Simulation summary

additional N atom in a-Al$_{60}$Ti$_{40}$, in one cell, at the most stable site, with nearby atoms Ti 1.98, Ti 2.00, Al 2.10, Ti 2.10, Ti 2.15, Ti 2.18 Å away by r²SCAN (remark: a learned potential made the glass) => N vibrational frequency (frozen host, lowest of three modes) 373 1/cm, second-highest of the three vibrational frequencies of N in the frozen host 432 1/cm, vibrational frequency ν$_{max}$ of N (highest of 3 modes, fixed host) 614 1/cm